Computed values

We ran GGA-PBEsol on Au2Al (110) (#225) (4.2 Å film) and found that its density of states within about 0.2 eV of the Fermi level is 0.334 states/eV per atom.
When Ca2PtAs2 (C2/m) is calculated with r²SCAN, the density of states within about 0.2 eV of the Fermi level is 0.284 states/eV per atom.
When Nb5Cr4Fe (110) (#123) (4.3 Å film) is calculated with r²SCAN, the density of states within about 0.2 eV of the Fermi level is 0.821 states/eV per atom, the spin polarisation near the Fermi level is -16.51 % and the largest spin moment on one atom is 2.571 μB.
When RhPdAs (100) (#129) (3.9 Å film) is calculated with r2SCAN+D3(BJ)-ATM, the density of states within about 0.2 eV of the Fermi level is 0.423 states/eV per atom.
When PbTe2 (100) (#140) (3.4 Å film) is calculated with HSE, the density of states within about 0.2 eV of the Fermi level is 0.380 states/eV per atom.
We ran r²SCAN on Fe2Pt3 (010) (#43) (12.9 Å film) (remark: doubtful: the cells may differ in a second way, such as a distortion that only some of them made, so their differences needn't come from the stated change) and found that its density of states within about 0.2 eV of the Fermi level is 0.738 states/eV per atom, its spin polarisation near the Fermi level is -54.71 % and its largest spin moment on one atom is 3.338 μB.
When Ni8Cu (110) (#139) (20.8 Å film) is calculated with GGA-PBEsol, the density of states within about 0.2 eV of the Fermi level is 1.707 states/eV per atom, the spin polarisation near the Fermi level is -77.70 % and the largest spin moment on one atom is 0.726 μB.
We ran HSE on the (100) surface of Sc2Pd2Ga (Immm) (4.3 Å film) and found that its density of states within about 0.2 eV of the Fermi level is 0.469 states/eV per atom.
When CaRhGeSi2 (100) (#107) (6.2 Å film) is calculated with WC (remark: doubtful), the density of states within about 0.2 eV of the Fermi level is 0.429 states/eV per atom.
We ran LDA on Zr4TiC5 (110) (#139) (9.2 Å film) and found that its density of states within about 0.2 eV of the Fermi level is 0.168 states/eV per atom.
When the (010) surface of Sc2Ni2Si (C2/c) (10.0 Å film) is calculated with vdW-DF3-opt2, the density of states within about 0.2 eV of the Fermi level is 0.761 states/eV per atom.
When RhAuIn4 (101) (#123) (11.1 Å film) is calculated with BEEF-vdW, the density of states within about 0.2 eV of the Fermi level is 0.550 states/eV per atom.
When a thin film exposing the (110) face of Y4RuCu3 (about 7 Å thick, with Zn for the outermost Cu) is calculated with GGA-PBEsol (remark: doubtful), the density of states within about 0.2 eV of the Fermi level is 0.994 states/eV per atom.
When WP4 (C2/c) is calculated with r²SCAN, the density of states within about 0.2 eV of the Fermi level is 0.084 states/eV per atom.
When MgRhIn2 (001) (#63) (12.6 Å film) is calculated with GGA-PBEsol, the density of states within about 0.2 eV of the Fermi level is 0.542 states/eV per atom.
When Ti4Rh5Al (101) (#123) (5.7 Å film) is calculated with HSE, the density of states within about 0.2 eV of the Fermi level is 0.573 states/eV per atom.
When MnFe4Ni (010) (#38) (8.5 Å film) is calculated with GGA-PBEsol, the density of states within about 0.2 eV of the Fermi level is 1.394 states/eV per atom, the spin polarisation near the Fermi level is -11.54 % and the largest spin moment on one atom is 3.779 μB.
We ran r²SCAN on Ca2Mg3Au2Ga (010) (#8) (4.4 Å film) (remark: doubtful) and found that its density of states within about 0.2 eV of the Fermi level is 0.732 states/eV per atom.
When Sc2SnN (11-20) (#194) (4.9 Å film) is calculated with GGA-PBEsol, the density of states within about 0.2 eV of the Fermi level is 1.009 states/eV per atom.
We ran r2SCAN+SOC on Mg4IrCu2 (0001) (#166) (14.1 Å film) and found that its density of states within about 0.2 eV of the Fermi level is 0.527 states/eV per atom.
When vanadium (001) (#223) (8.9 Å film) is calculated with r2SCAN+D3(BJ)-ATM, the density of states within about 0.2 eV of the Fermi level is 1.382 states/eV per atom.
We ran HSEsol on the (10-10) surface of NiWP2 (P63/mmc) (11.5 Å film) and found that its density of states within about 0.2 eV of the Fermi level is 0.344 states/eV per atom.
When ScHf5C6 (010) (#12) (14.7 Å film) is calculated with optB88-vdW, the density of states within about 0.2 eV of the Fermi level is 0.323 states/eV per atom.
We ran r2SCAN+SOC on the (10-10) surface of Au5Ag (P-62m) (12.9 Å film) (remark: doubtful) and found that its density of states within about 0.2 eV of the Fermi level is 0.264 states/eV per atom.